Calculated properties

Task: estimate the r²SCAN result for PbZnTe2 (#156).
Answer: hole mass (harmonic mean over directions) 0.467 m_e

Task: estimate the r²SCAN+rVV10 result for CuSc2AlO5 (#156) (remark: doubtful).
Answer: hole mass (harmonic mean over directions) 3.665 m_e

Q: What does WC give for IrAsTe (#29)?
A: The hole mass (harmonic mean over directions) is 0.327 m_e.

Q: What does r²SCAN give for Cd6S2SeTe3 (Cm)?
A: The hole mass (harmonic mean over directions) is 0.237 m_e.

Q: What does r²SCAN give for GaBN2 (#115)?
A: The hole mass (harmonic mean over directions) is 0.535 m_e.

Q: What does r²SCAN+D3(BJ) give for C3H12GaN (#160) (at 8 GPa) (remark: doubtful)?
A: The hole mass (harmonic mean over directions) is 0.991 m_e.

Q: What does GGA-PBEsol give for Sr4PbO5 (#79) (remark: doubtful)?
A: The hole mass (harmonic mean over directions) is 0.756 m_e.

Q: What does HSE give for MgMnSe2 (P-4m2)?
A: The hole mass (harmonic mean over directions) is 0.414 m_e and the largest spin moment on one atom is 4.492 μB.

Task: estimate the LDA result for ZrGeO4 (zirconium germanate) (#166).
Answer: hole mass (harmonic mean over directions) 0.967 m_e

Task: estimate the r²SCAN+rVV10 result for Ba4Zr3TiO12 (#123) (remark: doubtful).
Answer: hole mass (harmonic mean over directions) 1.467 m_e

Q: What does LDA give for Al6Si5 (#167) (+1% uniaxial strain along [0001])?
A: The hole mass (harmonic mean over directions) is 0.340 m_e, the energy relative to the unstrained cell is 0.855 meV/atom and the uniaxial stress, positive in tension is 1.475 GPa.

Q: What does HSE give for CsKLaBiS4 (#10) (on the lattice of CsKLaBiSe4) (remark: doubtful)?
A: The hole mass (harmonic mean over directions) is 0.858 m_e.

Q: What does LDA give for KIn3As2Se2 (#115) (remark: doubtful: the gap is so narrow that the bands may be inverted)?
A: The hole mass (harmonic mean over directions) is 0.541 m_e.

Q: What does GGA-PBEsol give for MgZn7S5Se3 (#156)?
A: The hole mass (harmonic mean over directions) is 0.383 m_e.

Q: What does GGA-PBEsol give for Li6TaBiO8 (Fmm2) (remark: doubtful)?
A: The hole mass (harmonic mean over directions) is 2.500 m_e.

Q: What does r²SCAN give for Cs4Pb2Cl4IBr3 (Amm2)?
A: The hole mass (harmonic mean over directions) is 0.445 m_e and the median energy of the optical transitions is 7.518 eV.